Calculated properties

| formula | space group | case | theory | remark | result |
|---|---|---|---|---|---|
| HfO$_{4}$Zr | Pc | complex of Si on the Hf site and Ta on the Hf site (SiHf–TaHf), polar orthorhombic phase, Hf and Zr in alternate (001) planes, charge -1, C1 symmetry, atom: the defect's Si, with 3 O as neighbours | r2SCAN | - | maximum eigenvalue of the atom's 3×3 on-site Hessian block (all other atoms frozen) 20.8 eV/Å²; self-force constant along the middle principal axis with the rest of the lattice frozen 16.3 eV/Å²; lowest eigenvalue of the single-atom Hessian (all other atoms frozen) 14.2 eV/Å² |
| reaction IrCp(CO)2* → IrCp(CO)* + CO* on Ir(111) precovered with 3.7 NH per nm² | - | 1.61 nm² surface supercell | optB88-vdW//rev-vdW-DF2 | the same calculation in rev-vdW-DF2 missed its lab check on clean surfaces' barriers; the layer has a lower arrangement that the search missed; the search may have missed a lower arrangement of the layer; it binds differently on the clean surface | ΔE$_{TS}$ relative to the clean surface (gas-phase reference for both) 0.80 eV |
| gaseous BiOCl | - | name: chlorooxobismuth | G0W0@ωB97X-D3(BJ)//ωB97X-D3(BJ) | not checked against measurements | electron binding energy of occupied level 2, numbered downward from the highest with degenerate levels taken together 10.7 eV; electron binding energy of occupied level 3, numbered downward from the highest with degenerate levels taken together 10.9 eV; electron binding energy of occupied level 4, numbered downward from the highest with degenerate levels taken together 12.0 eV; electron binding energy of occupied level 5, numbered downward from the highest with degenerate levels taken together 12.1 eV; electron binding energy of occupied level 6, numbered downward from the highest with degenerate levels taken together 12.8 eV; electron binding energy of occupied level 7, numbered downward from the highest with degenerate levels taken together 18.6 eV |
| CH$_{3}$OH* → CH$_{2}$OH* + H* on Ru(0001) precovered with 0.6 cymene nm⁻² | - | 1.59 nm² cell, cymene: p-cymene | r²SCAN+rVV10//rev-vdW-DF2 | not checked against measurements | reaction energy relative to isolated adsorbed species, without coadsorbate interactions -0.31 eV |
| adlayer of NiCp on Al-terminated Ni2Al3(10-11) | - | 1.21 nm² surface supercell | rev-vdW-DF2 | not checked against measurements; a forced packing, past saturation | E$_{f}$ per adsorbate at 5.0 nm⁻² (average, referenced to Ni(s), CH$_{4}$(g) and H$_{2}$(g)) 5.16 eV |
| the aqueous equilibrium [Ge(H3SiO4)2(OH)2] + H2O ⇌ [Ge(H3SiO4)2(OH)3]⁻ + H⁺ | - | ligand, in any protonation state: silicate | ωB97M-V/SMD//B3LYP-D4 with no outer waters and a literature proton hydration energy | this method missed its lab check; the method's mean absolute error on like measurements is 4.1 log units | pKa (25 °C) 5.5; standard Gibbs free energy of reaction at 25 °C 31.5 kJ mol⁻¹ |
| reaction Ni(CH2CHCH2)(Cp)* → Ni(cyclo[CCHCHCHCH])(CH2CHCH2)* + H* on Ni-terminated δ-Ni2Si(100) (axes b < a < c) precovered with 5.7 CH3 per nm² | - | 1.05 nm² surface supercell | optB88-vdW//rev-vdW-DF2 | the same calculation in rev-vdW-DF2 missed its lab check on clean surfaces' barriers; the layer rearranges into a higher form than its reference, and a lower one may exist; the barrier may be too low, as DFT didn't follow the whole path; any barrier to entering the layer is left out | E$_{TS}$ − E(gas-phase reactant) -0.31 eV |
| (111) surface of silicon with one F atop every top-layer Si atom | - | surface unit cell of 1.15 nm² | r²SCAN+rVV10 | - | highest occupied state of the slab's upper half relative to the vacuum level -6.68 eV; LUMO level of the upper half of the slab relative to vacuum -5.53 eV |
| Ge(100)(2×1)-H (one H atop each dimer atom) with 6.3 Cl per nm² substituted for H | - | removal of one surface atom as GeCl(g), surface unit cell of 1.28 nm² | rev-vdW-DF2//r²SCAN+rVV10 | not checked against measurements; an upper bound | E$_{removal}$ (easiest site found, any ligands from the surface) 3.93 eV |
| non-crystalline In-Zn oxide of metal composition In:Zn = 1:2 | - | O atom (bonded to 1 In and 3 Zn; 2.67 Å from the defect) at an O vacancy holding one H (charge -1; as H on metal; the missing O was bonded to 2 In and 2 Zn; nearest metals In at 1.9 Å, Zn at 2.1 Å, Zn at 2.1 Å, In at 2.2 Å and Zn at 3.5 Å) | r2SCAN | such values missed their lab check; a learned potential made the glass; it may ionize in a larger cell; metals trap two of the electrons, and in HSE06 such forms are almost never as stable as charge +1 | ¹⁷O quadrupole coupling constant (C_Q) -4.23 MHz; quadrupolar asymmetry parameter η$_{Q}$ 0.45 |
| BAs | F-43m | in compression along [100], other stresses relaxed | PBEsol | - | compressive true stress σ$_{true}$ at 12% compressive strain 24.0 GPa; compressive true stress σ$_{true}$ at 14% compressive strain 25.8 GPa; compressive true stress σ$_{true}$ at 16% compressive strain 27.2 GPa; compressive true stress σ$_{true}$ at 18% compressive strain 28.2 GPa; compressive true stress σ$_{true}$ at 20% compressive strain 28.8 GPa; compressive true stress σ$_{true}$ at 22% compressive strain 29.1 GPa |
| titanium substituting for tungsten at the (211) twin boundary in C11b WSi$_{2}$ | - | 0.85 nm² per solute atom | r2SCAN | not checked against measurements | E$_{seg}$ at the most stable segregation site, relative to a substitutional site in bulk WSi$_{2}$ (negative if bound) -0.43 eV |